According to DFT-r2SCAN, HfAgKS3 [P21/m, #11] has an electron density of states mass of 1.4 m_e, an effective density of conduction states at 300 K of 4.3e+19 per cm³, a distance to the next conduction band of 0.30 eV, a hole mass of 1.1 m_e, a hole density of states mass of 2.1 m_e and an effective density of valence states at 300 K of 7.4e+19 per cm³. According to DFT-r2SCAN, ScGaO3 [R-3] has an electrons per atom (filled shells, O 2p) of 5.0 and a band centre from the valence band top (filled shells, O 2p) of -1.82 eV. At the r2SCAN+rVV10 shifted to the HSE06 gap level, C14H14MnN10 [P21/c] shows a refractive index at 589 nm (at 33° from c) of 1.60, a refractive index at 589 nm (along b) of 2.17 and a refractive index at 589 nm (at 45° from a) of 2.43. According to DFT-r2SCAN, CsCl-type CdLa [Pm-3m, #221] has a bulk modulus of 47 GPa. At the DFT-r2SCAN level, Zr5Ge2As [I4/mcm] shows a states at the Fermi level per eV per atom of its element (Zr 4d) of 0.93, a states at the Fermi level per eV per atom of its element (Ge 4s) of 0.014, a states at the Fermi level per eV per atom of its element (Ge 4p) of 0.17, a states at the Fermi level per eV per atom of its element (As 4s) of 0.019 and a states at the Fermi level per eV per atom of its element (As 4p) of 0.059. At the r2SCAN+rVV10 level, UPa2Cs2Se6 [C2/m, #12] shows a mean Bader charge (Cs) of 0.80 e, a mean Bader charge (Pa) of 1.99 e, a mean Bader charge (U) of 1.83 e and a mean Bader charge (Se) of -1.24 e. At the DFT-r2SCAN level, CoTa5 [Cmmm, #65] shows a reflectance (450 nm) of 55 %, a reflectance (550 nm) of 56 %, a reflectance (633 nm) of 59 % and a reflectance (650 nm) of 60 %. According to DFT-r2SCAN, VAg2O3F [P21/c, #14] has a hole mass (along b) of 2.6 m_e, a hole mass (at 14° from [10−1]) of 3.1 m_e and a hole mass (at 31° from the normal to the bc plane) of 6.3 m_e. At the DFT-r2SCAN level, Mo2C [Pnnm] shows an interband ε2 (0.5 eV) of 67, an interband ε2 (0.75 eV) of 40, an interband ε2 (1 eV) of 36, an interband ε2 (1.25 eV) of 41, an interband ε2 (1.5 eV) of 29 and an interband ε2 (2 eV) of 22. At the DFT-r2SCAN level, Nb6TiCs2O18 [P-3m1, #164] shows a field gradient Vzz (Cs) of 0.33 ×10²¹ V/m², a field gradient's asymmetry (Cs) of 0.00, a quadrupole coupling size (Cs) of 0.028 MHz, a highest NQR line (Cs) of 0.006 MHz, a field gradient Vzz (Ti) of -0.165 ×10²¹ V/m² and a field gradient's asymmetry (Ti) of 0.00. At the DFT-r2SCAN level, Zn2Zr2Mg [P4/mbm, #127] shows a mean Bader basin volume (Mg) of 8.2 Å³, a mean Bader basin volume (Zr) of 19.1 Å³ and a mean Bader basin volume (Zn) of 24.8 Å³. At the DFT-r2SCAN level, Au3Ta [P4/mmm, #123] shows a shear modulus of 41.7 GPa, a Young's modulus of 116 GPa, a Poisson ratio of 0.39, a density of 18.4 g/cm³, a hydrostatic bulk modulus of 173 GPa and a universal anisotropy index of 0.59. According to DFT-r2SCAN, Ti2Pd6Au [C2/m] has an interband ε2 (0.5 eV) of 57, an interband ε2 (0.75 eV) of 39, an interband ε2 (1 eV) of 36, an interband ε2 (1.25 eV) of 34, an interband ε2 (1.5 eV) of 37 and an interband ε2 (2 eV) of 34. According to DFT-r2SCAN, Pd8NbTa2 [C2/m, #12] has a states at the Fermi level per eV per atom of its element (Ta 5d) of 1.04, a states at the Fermi level per eV per atom of its element (Nb 4d) of 1.21 and a states at the Fermi level per eV per atom of its element (Pd 4d) of 0.25. According to r2SCAN+rVV10, K2LiTlSb2 [Ibam] has a states at the Fermi level per eV per atom of its element (Tl 6s) of 0.040, a states at the Fermi level per eV per atom of its element (Tl 6p) of 0.005, a states at the Fermi level per eV per atom of its element (Sb 5s) of 0.001 and a states at the Fermi level per eV per atom of its element (Sb 5p) of 0.19. At the r2SCAN+rVV10 level, Ta2TiS6 [C2/m, #12] shows a mean interband ε2 from 800 to 2500 nm of 4.1. According to r2SCAN+rVV10, CeLi2KSb2 [P-3m1, #164] has a mean Bader basin volume (K) of 23.6 Å³, a mean Bader basin volume (Li) of 4.3 Å³, a mean Bader basin volume (Ce) of 24.0 Å³ and a mean Bader basin volume (Sb) of 57.0 Å³. According to DFT-r2SCAN, Mg14CuSn [P-6m2] has a states at the Fermi level of 0.38 per eV per atom. According to DFT-r2SCAN, Ba2Zn3In [Fmmm] has a formation energy of -0.29 eV per atom. According to DFT-r2SCAN, Ga2ZnPtSr [I-4m2, #119] has a resistivity times mean free path along worst axis of 13.9 ×10⁻¹⁶ Ω m². According to DFT-r2SCAN, InAuNd [P-62m, #189] has a wavelength (dip in reflectance) of 520 nm and a reflectance (dip in reflectance) of 50 %. According to DFT-r2SCAN, SnCu3La2Ge4 [P-4m2, #115] has a colour CIELAB (L*) of 80, a colour CIELAB (a*) of 1, a colour CIELAB (b*) of 2 and a colour CIELAB (C*) of 2. According to DFT-r2SCAN, GaKGeO4 [P31c, #159] has a mean Bader charge (K) of 0.88 e, a mean Bader charge (Ga) of 1.98 e, a mean Bader charge (Ge) of 2.50 e and a mean Bader charge (O) of -1.34 e. At the DFT-r2SCAN level, Fe8VZr3 [R3m, #160] shows a states at the Fermi level of 0.82 per eV per atom.